DFT results

Q: What does DFT (PBEsol) give for Mg4CI4 in I4/mmm (remark: doubtful: the gap is so narrow that the bands may be inverted)?
A: The hole mass (harmonic mean over directions) is 0.516 m_e.

Task: estimate the DFT (PBE) result for ordered Zr₀.₅Ti₀.₅O₂ in Pmmm (+1% uniaxial strain along [001]).
Answer: hole mass (harmonic mean over directions) 2.591 m_e, energy relative to the unstrained cell 1.144 meV/atom and uniaxial stress, positive in tension 3.388 GPa

Task: estimate the DFT (PBE) result for MgZnO2 in Pm (+2% biaxial strain in the (010) plane, other dimensions held).
Answer: hole mass (harmonic mean over directions) 0.866 m_e, energy relative to the unstrained cell 7.513 meV/atom and mean in-plane stress, positive in tension 5.008 GPa

Q: What does DFT (PBEsol) give for Sn2ZrTiO6 in P4mm?
A: The hole mass (harmonic mean over directions) is 0.523 m_e.

Q: What does GLLB-SC give for F2 Zn1 in P6₂22?
A: The hole mass (harmonic mean over directions) is 2.560 m_e.

Task: estimate the DFT-LDA result for nitratine (NaNO3) in R-3c (-1.5% biaxial strain in the (11-20) plane) (remark: doubtful).
Answer: hole mass (harmonic mean over directions) 6.499 m_e

Q: What does DFT (PBE) give for K2 Se3 in Cmc2₁ (-1% biaxial strain in the (010) plane)?
A: The hole mass (harmonic mean over directions) is 1.362 m_e, the energy relative to the unstrained cell is 0.844 meV/atom and the mean in-plane stress, positive in tension is -0.306 GPa.

Q: What does WC give for Sr2ScNbO6 in I4/m (+3% uniaxial strain along [100]) (remark: doubtful)?
A: The hole mass (harmonic mean over directions) is 1.962 m_e.

Task: estimate the DFT (PBE) result for Mg2 N4 Si1 Sn1 in C2 (at 16 GPa) (remark: doubtful).
Answer: hole mass (harmonic mean over directions) 3.769 m_e

Q: What does DFT (PBE) give for Al1 Ga2 Lu1 O6 in Cm (remark: doubtful)?
A: The hole mass (harmonic mean over directions) is 2.857 m_e.

Q: What does r2SCAN+D4 give for MgAg2SiS4 in Pmn21?
A: The hole mass (harmonic mean over directions) is 1.025 m_e.

Task: estimate the MS2 result for Cs3LaBr6 in Fm-3m (remark: doubtful).
Answer: hole mass (harmonic mean over directions) 2.875 m_e

Q: What does DFT (PBEsol) give for C1 Ge2 O8 Sn1 in Cmm2 (remark: doubtful)?
A: The hole mass (harmonic mean over directions) is 2.465 m_e.

Q: What does r2SCAN meta-GGA give for cubic BaTiO₃ in Pm-3m (-3% biaxial strain in the (001) plane) (remark: doubtful)?
A: The hole mass (harmonic mean over directions) is 1.125 m_e.

Task: estimate the BLYP result for Al3 As3 Ga2 Sb2 in Cm.
Answer: hole mass (harmonic mean over directions) 0.069 m_e

Q: What does LAK give for Hf1 Mg2 O6 Ti1 in R3 (remark: doubtful)?
A: The hole mass (harmonic mean over directions) is 2.726 m_e.

Q: What does DFT (PBE) give for ordered Mg₀.₅Cd₀.₅S in R3m (-1% biaxial strain in the (0001) plane)?
A: The hole mass (harmonic mean over directions) is 0.477 m_e, the energy relative to the unstrained cell is 1.623 meV/atom and the mean in-plane stress, positive in tension is -1.006 GPa.

Task: estimate the DFT (PBE) result for hexagonal La₂O₂S (+1.2% biaxial strain in the (10-10) plane).
Answer: hole mass (harmonic mean over directions) 1.471 m_e, energy relative to the unstrained cell 3.060 meV/atom and mean in-plane stress, positive in tension 1.929 GPa

Task: estimate the PBE+D3(BJ) result for montroydite (HgO) in Pnma.
Answer: hole mass (harmonic mean over directions) 1.264 m_e

Q: What does DFT (PBEsol) give for Ge2 N4 Sn1 in Cc (remark: doubtful)?
A: The hole mass (harmonic mean over directions) is 1.472 m_e.

Task: estimate the DFT (PBEsol) result for Al2 In1 N6 Sc3 in P1 (P1 order).
Answer: hole mass (harmonic mean over directions) 0.508 m_e and energy relative to the Cm order -3.696 meV/atom

Q: What does rev-vdW-DF2 give for a sheet of GaTe?
A: The hole mass (harmonic mean over directions) is 1.962 m_e.

Q: What does DFT (PBE) give for Br6 K3 Mo1 in Fm-3m?
A: The hole mass (harmonic mean over directions) is 2.457 m_e and the largest spin moment on one atom is 2.119 μB.

Task: estimate the PBE+U result for Li8SnO6 in R-3 (remark: doubtful).
Answer: hole mass (harmonic mean over directions) 2.314 m_e

Q: What does RPBE give for Al2 La1 O6 Y1 in I-42m?
A: The hole mass (harmonic mean over directions) is 1.121 m_e.

Q: What does DFT-LDA give for a sheet of Ba1 Bi2 Te4?
A: The hole mass (harmonic mean over directions) is 0.492 m_e.

Task: estimate the DFT (PBEsol) result for CdMg3S3Te in P3m1 (-1% biaxial strain in the (0001) plane).
Answer: hole mass (harmonic mean over directions) 0.436 m_e, energy relative to the unstrained cell 1.415 meV/atom and mean in-plane stress, positive in tension -0.845 GPa

Q: What does DFT (PBEsol) give for Sc3In3GaN7 in R3m (+1.5% biaxial strain in the (0001) plane)?
A: The hole mass (harmonic mean over directions) is 0.470 m_e, the energy relative to the unstrained cell is 6.764 meV/atom and the mean in-plane stress, positive in tension is 6.333 GPa.

Task: estimate the r2SCAN meta-GGA result for B1 Ga1 N3 Sc1 in P3m1 (on the lattice of GaAlBN3) (remark: doubtful).
Answer: hole mass (harmonic mean over directions) 0.746 m_e

Q: What does GLLB-SC give for Ge1 O4 Zr1 in P-4m2 (at 12 GPa) (remark: doubtful)?
A: The hole mass (harmonic mean over directions) is 2.479 m_e.

Q: What does DFT (PBE) give for Mg2 S3 Se1 Zn2 in Amm2 (-1% biaxial strain in the (100) plane)?
A: The hole mass (harmonic mean over directions) is 0.478 m_e, the energy relative to the unstrained cell is 1.667 meV/atom and the mean in-plane stress, positive in tension is -1.111 GPa.

Q: What does DFT (PBEsol) give for Ge1 O8 Si2 Sn1 in Pmmm (+1% uniaxial strain along [010])?
A: The hole mass (harmonic mean over directions) is 1.348 m_e, the energy relative to the unstrained cell is 1.130 meV/atom and the uniaxial stress, positive in tension is 4.198 GPa.